rhombohedral lanthanum oxide fluoride, Cu$_\text{i}^{×}$ center, relative to the pure elements, supercell of 24 atoms by PBE+D3 (remark: doubtful: it includes the strain energy of another functional's geometry) => formation energy E$_{f}$ 4.51 eV
ordered Zr$_{0.5}$Ti$_{0.5}$Si$_{2}$ (No. 38), (010) face, film 7.2 angstroms in thickness by GGA-PBEsol => γ$_{surf}$ 2.14 J m⁻²